First-principles data

Crystal; Symmetry; Theory; Remark; Calculated energy gap [eV]
Ba2CaBr6; P-62m, No. 189; DFT-r2SCAN; -; 3.9
Ge2BiP3; Pnma, No. 62; r²SCANh; -; 1.9
BaAg2Zn; P4mm; DFT-r2SCAN; -; 0.0
KNb2Cl11; P-1, No. 2; DFT-HSE06; -; 3.2
BiRhS; Pca21, No. 29; DFT-HSE06; -; 0.8
SmCo2O2; C2/m, No. 12; DFT-r2SCAN; 4f levels left out; 0.0
Rb2CdCr2O8·2H2O; P-1, No. 2; DFT-HSE06; -; 4.1
CsNb2HO5; I41md, No. 109; DFT-r2SCAN; -; 3.2